DFT results

Formula	Symmetry	System	Theory	Remark	Result
D019 MoCo3	-	Ti-on-Mo substitution, on 1 of 6 sublattice sites	GGA-PBEsol	doubtful	cell spin magnetic moment 0.972 μB
monoclinic Cd2HgO3	Cm	neutral interstitial Cd, simulation box of 30 atoms	AM05	-	calculated max. energy gap near EF 0.658 eV; calculated occupied-unoccupied gap 0.658 eV
rhombohedral Y6ScAlN8	R-3m	neutral Y vacancy (site 2 of 3), simulation box of 48 atoms	GGA-PBEsol	doubtful: the moment doesn't fit the electron count, so bands are partly filled on this k-mesh	cell spin magnetic moment 1.875 μB; maximum spin magnetic moment on a single atom 0.240 μB
orthorhombic Sr2Au4ZnSi3	C222	Sn-on-Si substitution (5-fold site), on 1 of 9 sublattice sites	SOGGA11	-	N(E) within ~0.4 eV of EF 0.385 states/eV per atom
HfCuSiAs	P4/nmm	(100) surface, 7.2 Å film	HSE	-	calculated band gap 0.0 eV
cubic MgPtNiAl	F-43m	neutral Al on the Ni site, simulation box of 32 atoms	DFT-LDA	-	N(E) within ~0.4 eV of EF 0.418 states/eV per atom
monoclinic FePt2Ni8	C2/m	-	HISS	doubtful: the cells may be in different spin or electronic states, so their differences needn't come from the stated change	spin polarisation of the electronic states near the Fermi level -24.31 %; maximum spin magnetic moment on a single atom 3.534 μB
rhombohedral V11W2	R-3m	neutral vanadium vacancy (6-fold site), simulation box of 52 atoms	GGA-PBEsol	-	N(E) within ~0.4 eV of EF 1.058 states/eV per atom
PtPd2Al	I4/mcm	(101) surface, 4.4 Å film	r²SCAN	-	surface energy σ 1.6 J/m^2
monoclinic Zn2CdHg4STe6	Cm	-	GGA-PBEsol	-	average volume per atom 31 A^3/atom
monoclinic ZrTiSb2	P21	(001)-oriented surface, slab thickness = 11.0 Å	MS-PBEl	doubtful: it includes the strain energy of another functional's geometry	surface energy σ 1.5 J/m^2
orthorhombic CoNi3Cu2	Pmn21	(100)-oriented surface, slab thickness = 7.4 Å	GGA-PBEsol	-	vacuum work function 4.6 eV